First-principles data

Task: estimate the r²SCAN result for Pt2NbGe (Pmma).
Answer: cell volume per atom 16.6 Å³ per atom

Q: What does r²SCAN give for rhombohedral Ca2Rh3Au intermetallic (R-3m, no. 166)?
A: The shear elastic modulus is 53.4 GPa, the modulus of elasticity in tension is 140 GPa, the negative ratio of transverse to axial strain is 0.31, the calculated density is 8.83 g/cm^3, the bulk modulus B is 122 GPa and the universal elastic anisotropy index is 0.32.

Q: What does r²SCAN give for trigonal barium terbium iridium oxide (Ba3Tb2IrO9) (P-3m1, no. 164)?
A: The μ_net without 4f moments is 0.00 μB per formula unit.

Task: estimate the r2SCAN+U+rVV10 result for monoclinic scandium chromium chloride (ScCrCl6) (C2, no. 5).
Answer: cell volume per atom 23.9 Å³ per atom

Q: What does r²SCAN give for orthorhombic titanium monoaluminide (Pnma, no. 62)?
A: The Ti 3d electron count per atom (filled states) is 3.0, the titanium 3d band centre (filled states only, Fermi level at zero) is -1.37 eV, the Al 3p electron count per atom (filled states) is 2.4 and the aluminum 3p band centre (filled states only, Fermi level at zero) is -2.93 eV.

Q: What does r2SCAN+U give for KMoO(PO4)Cl (P4/nmm)?
A: The net magnetization is 0.00 μB/atom.

Q: What does r²SCAN give for orthorhombic RuAl6 intermetallic (Cmcm, no. 63)?
A: The average Bader volume per Ru atom is 37.9 Å³ and the average Bader volume per Al atom is 11.8 Å³.

Task: estimate the r2SCAN+rVV10 result for rhombohedral Tm2SiI2 (R-3m, no. 166).
Answer: cell volume per atom 30.9 Å³ per atom

Q: What does r²SCAN give for TlAsClF3 (P-1)?
A: The theoretical minimum direct band gap is 4.45 eV and the theoretical Eg^SOC is 4.09 eV.

Q: What does r²SCAN give for hexagonal ZrAuGa intermetallic (P-6m2, no. 187)?
A: The plasma frequency is 2.28 eV, the RMS Fermi velocity is 3.23 ×10⁵ m/s, the ρ0 × λ is 40.0 ×10⁻¹⁶ Ω m², the minimum unscreened plasma frequency is 1.94 eV, the maximum plasma frequency is 2.44 eV and the resistivity × MFP along the best axis is 36.9 ×10⁻¹⁶ Ω m².

Q: What does r2SCAN+rVV10 give for HgMnAl4Se8 (P-4)?
A: The conduction-band density-of-states effective mass is 0.24 m_0, the effective density of states in the conduction band at 300 K is 3e+18 per cm³, the E(next same-spin CB) − E(lowest CB) is 0.69 eV, the hole effective mass mh* is 2.6 m_0, the effective hole mass for density of states calculations is 3.0 m_0 and the effective density of states at the valence band edge at 300 K is 1.3e+20 per cm³.

Task: estimate the r2SCAN+U result for monoclinic magnesium niobium vanadium oxide (Mg2Nb2VO8) (C2/c, no. 15).
Answer: E_form -2.94 eV atom⁻¹

Task: estimate the r2SCAN+rVV10 result for trigonal SrCa2Bi2 intermetallic (P-3m1, no. 164).
Answer: stiffness coefficient c11 56.5 GPa, stiffness coefficient c12 24.7 GPa, stiffness coefficient c13 22.4 GPa, stiffness coefficient c33 36.3 GPa, stiffness coefficient c44 24.6 GPa and stiffness coefficient c14 -0.7 GPa

Q: What does r2SCAN+rVV10 give for Rb2Li2ZrSe4 (C2/m)?
A: The electron m* (∥ b) is 0.25 m_0 and the conduction-band effective mass along c is 0.79 m_0.

Task: estimate the r2SCAN+U result for rhombohedral indium chromium fluoride (InCrF6) (R-3, no. 148).
Answer: conduction-band density-of-states effective mass 2.5 m_0, effective density of states in the conduction band at 300 K 9.7e+19 per cm³, E(next same-spin CB) − E(lowest CB) 0.67 eV, separation between the spin-up and spin-down conduction band minima 0.75 eV, hole effective mass mh* 9.4 m_0 and effective hole mass for density of states calculations 9.4 m_0

Q: What does r²SCAN give for LaBiO3 (Pnma)?
A: The abs(CQ) for Bi is 297 MHz and the highest Bi NQR frequency is 46.9 MHz.